DFT results

r²SCAN run on Mg5S3SeTe [Imm2], shear strain of +6.75% between the [100] and [010] directions finished: total (electronic + ionic) dielectric constant = 6.8